Computed values

r2SCAN run on B2CSe (I-42d) finished: computed smallest direct gap = 1.060 eV
r2SCAN run on GeSnO3 (R-3) finished: computed smallest direct gap = 3.186 eV
GW (G0W0@r²SCAN) run on orthorhombic beryllium silicon nitride, -0.8% biaxial strain in the (001) plane finished: computed smallest direct gap = 7.120 eV
r2SCAN run on In4AlGaP2As4 (Cm), -1.5% biaxial strain in the (001) plane finished: computed smallest direct gap = 0.696 eV
HSE06 run on cesium sodium mercury arsenide Cs2Na2HgAs2 (R-3m) finished: computed smallest direct gap = 1.290 eV
PBEsol run on CdIn2GeO6 (R-3) finished: computed smallest direct gap = 1.029 eV
rev-vdW-DF2 run on MgB2GeN4 (I-42m), +1.2% uniaxial strain along [100] finished: computed smallest direct gap = 3.185 eV
PBEsol run on beryllium zinc selenide BeZn3Se4 (P3m1) finished: computed smallest direct gap = 1.674 eV
LAK run on In2Ga2S5Se (C2), -4.5% uniaxial strain along [100], other dimensions held finished: computed smallest direct gap = 1.522 eV
r2SCAN run on Ag2AlBS4 (I-4), +1.5% biaxial strain in the (001) plane finished: computed smallest direct gap = 2.691 eV
DD-r²SCANH run on zinc blende beryllium sulphide (F-43m), +2% biaxial strain in the (111) plane, other dimensions held finished: computed smallest direct gap = 7.184 eV
HSE06 run on NaLiTeO4 (I-4), +2.4% uniaxial strain along [110] finished: computed smallest direct gap = 5.020 eV, energy relative to the unstrained cell = 0.690 meV/atom, uniaxial stress, positive in tension = 0.571 GPa